* RbNdTi₂O₆ in No. 123: r2SCAN (remark: 4f moments left out) net spin moment 0.0 Bohr magnetons per atom
* PbInF₇ in No. 4: HSE06 calculated band gap 4.1 eV
* (110)-oriented NiBe surface in No. 221, NSP calculation: PBE surface energy per unit area 2.3 J/m2
* CsK3S4 in P-3m1: r2SCAN+rVV10 net spin moment 0.0 Bohr magnetons per atom